First-principles data

amorphous ternary oxide containing gallium and zinc in a mole ratio of 1 to 2, Zn atom (bonded to 4 O; 3.84 Å from the defect) (the higher in coupling of 2 such) at an O vacancy (charge 0; the missing O was bonded to 4 Zn; nearest metals Zn at 1.5 Å, Zn at 1.6 Å, Zn at 1.9 Å, Zn at 2.2 Å and Zn at 3.1 Å); DFT-r2SCAN (remark: such values missed their lab check; a learned potential made the glass); C_Q (e²qQ/h) of ⁶⁷Zn 28.9 MHz; quadrupole asymmetry parameter η 0.81